Simulation summary

When the Y-Ru-Ni compound Y4RuNi3 (I4/mmm) (I4/mmm ordering, 50% unlike pairs) is calculated with WC, the density of electronic states g(E) within roughly 0.4 eV on either side of the Fermi level is 0.627 states/eV per atom.